Computed values

MgPd5Te (P4/mmm) by GGA-PBEsol → formation energy -0.5 eV/atom
MgTaN2 (I41/amd, No. 141) by DFT-LDA → formation energy -1.5 eV/atom
LiNO2 (Imm2) by GGA-PBEsol → formation energy -1.0 eV/atom; vs experimental value: LiNO2 (phase not stated): formation enthalpy -372.4 kJ/mol (298 K)
Ti3NbAl2N2 (P3m1, No. 156) by r2SCAN+SOC → formation energy -1.2 eV/atom
W2IrPt (Pmmm, No. 47) by PET-OMat-S (machine-learned potential) → formation energy -0.2 eV/atom
ZrTiMo2S8 (Cm, No. 8) by HSE06+D3(BJ) → formation energy -1.2 eV/atom
Sc6Se5S (P-62m) by SevenNet-l3i5 (machine-learned potential) → formation energy -1.6 eV/atom
KNaCdSn (F-43m, No. 216) by r2SCAN+D3(BJ) → formation energy -0.2 eV/atom
Ti2NiAu (P4mm, No. 99) by HSE → formation energy -0.4 eV/atom
HfSi5Mo2Ru4 (I4/mmm, No. 139) by HSE → formation energy -0.6 eV/atom
Ag2GeCdCl6 (R3, No. 146) by MACE-MPA-0 (machine-learned potential) → formation energy -0.8 eV/atom
calcium wolframate (I41/a, No. 88) by SCAN+rVV10 → formation energy -2.9 eV/atom; vs experimental value: formation enthalpy -1645.2 kJ/mol (single crystal, 298 K)